monoclinic CO₂ in C2, monoclinic by DFT-PBEsol => ⟨d⟩ from the C site to its 4 NNs 1.396 angstrom
Si7C in Cm by DFT-PBEsol => ⟨d⟩ from the C site to its 4 NNs 2.031 angstrom
Si3CO8 in C2 by DFT-PBE => ⟨d⟩ from the C site to its 4 NNs 1.399 angstrom
monoclinic SnC₂O₆ in C2, monoclinic by DFT-PBEsol => ⟨d⟩ from the C site to its 4 NNs 1.396 angstrom
monoclinic C₃Si₃N₈ in Pm, monoclinic by DFT-PBEsol => ⟨d⟩ from the C site to its 4 NNs 1.514 angstrom
SnCSi in Cm by DFT-PBEsol => ⟨d⟩ from the C site to its 4 NNs 1.946 angstrom
monoclinic SiC in C2/c, monoclinic by DFT-r2SCAN => ⟨d⟩ from the C site to its 4 NNs 1.787 angstrom
SiC3O8 in C2 by DFT-PBEsol => ⟨d⟩ from the C site to its 4 NNs 1.397 angstrom
monoclinic CSnO₄ in C2, monoclinic by DFT-PBEsol => ⟨d⟩ from the C site to its 4 NNs 1.403 angstrom
monoclinic CSi₄ in Cm, monoclinic by DFT-PBE => ⟨d⟩ from the C site to its 4 NNs 1.973 angstrom
SnGe7C4 in Cm by DFT-PBE => ⟨d⟩ from the C site to its 4 NNs 2.049 angstrom